AuMoZr2 in Fm-3m, #225, (001) in-plane biaxial strain of +3%, no out-of-plane cell relaxation; MS-PBEl; density of states within about 0.2 eV of the Fermi level 0.830 states/eV per atom; mean Fermi velocity 3.883 10⁵ m/s; energy relative to the unstrained cell 32.55 meV/atom; mean in-plane stress, positive in tension 8.837 GPa
SrAuCuSi2 in I-4m2; MS0; density of states within about 0.2 eV of the Fermi level 0.297 states/eV per atom
LaAuGe2 in R-3m; DFT-PBEsol; density of states within about 0.2 eV of the Fermi level 0.251 states/eV per atom; mean Fermi velocity 5.434 10⁵ m/s; shear modulus (Hill average) 35.63 GPa; Young's modulus (Hill average) 94.72 GPa; elastic constant C11 162.5 GPa; elastic constant C12 72.84 GPa
Al5As2N2Sb in R3m, #160, in the unit cell of Ga5N2As2Sb; r2SCAN+SOC (remark: doubtful); density of states within about 0.2 eV of the Fermi level 0.057 states/eV per atom
CrMoPd8 in P4/m, #83, in the unit cell of CrMoNi8; DFT-PBEsol; density of states within about 0.2 eV of the Fermi level 0.657 states/eV per atom
GaGe in Cmc21; DFT-PBEsol; density of states within about 0.2 eV of the Fermi level 0.154 states/eV per atom; mean Fermi velocity 11.12 10⁵ m/s; Drude plasma energy (mean over directions) 5.384 eV; resistivity times mean free path, ρλ (mean over directions) 23.28 10⁻¹⁶ Ω m²
BaBi2LaNi2 in P-3m1, #164; DFT-PBEsol; density of states within about 0.2 eV of the Fermi level 0.850 states/eV per atom
In6Ir in P4/mmm, #123, (001) in-plane biaxial strain of -3%, no out-of-plane cell relaxation; DFT-HSE06; density of states within about 0.2 eV of the Fermi level 0.401 states/eV per atom; energy relative to the unstrained cell 21.16 meV/atom; mean in-plane stress, positive in tension -5.144 GPa
GeRh2Sb in Pmc21, #26; TPSS; density of states within about 0.2 eV of the Fermi level 0.179 states/eV per atom
SbTe5 in P2/m, #10, (001) in-plane biaxial strain of +3%, no out-of-plane cell relaxation; DFT-r2SCAN; density of states within about 0.2 eV of the Fermi level 0.480 states/eV per atom; energy relative to the unstrained cell 13.05 meV/atom; mean in-plane stress, positive in tension 1.911 GPa
N2NbV in Pmm2, #25; TM; density of states within about 0.2 eV of the Fermi level 0.115 states/eV per atom
B2Cr3V in Fmm2, #42, uniaxially strained by -0.8% along [001]; r2SCAN+rVV10; density of states within about 0.2 eV of the Fermi level 0.740 states/eV per atom; energy relative to the unstrained cell 0.844 meV/atom; uniaxial stress, positive in tension -3.546 GPa
Ir5Pt in Cmmm, #65, under biaxial strain of -1% in the (001) plane; r2SCAN+SOC; density of states within about 0.2 eV of the Fermi level 0.949 states/eV per atom
Mo5Ti in Cmmm, #65, in the unit cell of VMo5; DFT-r2SCAN; density of states within about 0.2 eV of the Fermi level 0.434 states/eV per atom
PtSTe3Ti in P3m1, #156, in the unit cell of PtPdTe3S; r2SCAN+SOC; density of states within about 0.2 eV of the Fermi level 0.588 states/eV per atom; largest spin moment on one atom 0.439 μB; largest orbital moment on one atom, in size 0.009 μB
Zr2NbN3 in P-3m1; WC; density of states within about 0.2 eV of the Fermi level 0.363 states/eV per atom
MgRh5 in P-62m, #189, under biaxial strain of -1% in the (0001) plane; DFT-PBEsol; density of states within about 0.2 eV of the Fermi level 1.206 states/eV per atom; energy relative to the unstrained cell 3.799 meV/atom; mean in-plane stress, positive in tension -4.361 GPa
GaTi2 in P63/mmc, #194; DFT-HSE06; density of states within about 0.2 eV of the Fermi level 0.575 states/eV per atom
Al2FeMn in P4/mmm, #123, under biaxial strain of -1% in the (100) plane; LDA (VWN); density of states within about 0.2 eV of the Fermi level 0.860 states/eV per atom; mean Fermi velocity 2.635 10⁵ m/s; spin polarisation near the Fermi level -49.35 %; largest spin moment on one atom 2.078 μB
Ir2VZn in P4/mmm, #123, (001) in-plane biaxial strain of +2%, no out-of-plane cell relaxation; DFT-HSE06; density of states within about 0.2 eV of the Fermi level 0.424 states/eV per atom; mean Fermi velocity 6.254 10⁵ m/s; energy relative to the unstrained cell 18.22 meV/atom; mean in-plane stress, positive in tension 10.24 GPa
γ-TiAl in P4/mmm, +1.2% shear strain between [001] and [110]; OFR2; density of states within about 0.2 eV of the Fermi level 0.851 states/eV per atom; mean Fermi velocity 3.827 10⁵ m/s; energy relative to the unstrained cell 0.885 meV/atom; shear stress 1.478 GPa
MoPt6Ti in P4/mmm, #123; vdW-DF-cx; density of states within about 0.2 eV of the Fermi level 0.960 states/eV per atom; spin polarisation near the Fermi level 43.36 %; largest spin moment on one atom 1.093 μB
Al3Ti4 in P6/mmm, #191; HSE12s+SOC; density of states within about 0.2 eV of the Fermi level 0.387 states/eV per atom
AlCo2Ge2 in P-3m1, #164; DFT-HSE06; density of states within about 0.2 eV of the Fermi level 0.262 states/eV per atom; shear modulus (Hill average) 73.06 GPa; Young's modulus (Hill average) 189.6 GPa; elastic constant C11 232.5 GPa; elastic constant C12 73.04 GPa; elastic constant C13 114.3 GPa
Co2FeNPd in P4/mmm, #123; LDA+SOC; density of states within about 0.2 eV of the Fermi level 1.095 states/eV per atom; largest spin moment on one atom 2.576 μB; largest orbital moment on one atom, in size 0.064 μB
Cu2Ge2Sm in I4/mmm, #139; DFT-PBEsol (remark: not the ground state); density of states within about 0.2 eV of the Fermi level 2.197 states/eV per atom; spin polarisation near the Fermi level 85.71 %; largest spin moment on one atom 5.529 μB
Pd3FeZn2 in P4/mmm; HSEsol (remark: doubtful: the run may have ended in a false, metastable or unconverged electronic or spin state); density of states within about 0.2 eV of the Fermi level 0.225 states/eV per atom; spin polarisation near the Fermi level -22.11 %
HfTiMoPd in F-43m; AM05; density of states within about 0.2 eV of the Fermi level 0.442 states/eV per atom; mean Fermi velocity 3.867 10⁵ m/s
Ca3GaZn2 in P4/mmm, #123, under biaxial strain of -0.5% in the (100) plane; HISS; density of states within about 0.2 eV of the Fermi level 0.472 states/eV per atom
NbB in Pnma; DFT-r2SCAN; density of states within about 0.2 eV of the Fermi level 0.209 states/eV per atom; shear modulus (Hill average) 209.7 GPa; Young's modulus (Hill average) 500.9 GPa; Poisson's ratio (Hill average) 0.195; longitudinal speed of sound in a polycrystal 8.566 km/s; transverse speed of sound in a polycrystal 5.275 km/s
FeNi4 in Immm, #71; AM05; density of states within about 0.2 eV of the Fermi level 1.228 states/eV per atom; spin polarisation near the Fermi level -73.20 %; largest spin moment on one atom 2.676 μB
WAl3 in Pmm2; DFT-r2SCAN; density of states within about 0.2 eV of the Fermi level 0.313 states/eV per atom; mean Fermi velocity 5.641 10⁵ m/s; Drude plasma energy (mean over directions) 4.561 eV; resistivity times mean free path, ρλ (mean over directions) 16.14 10⁻¹⁶ Ω m²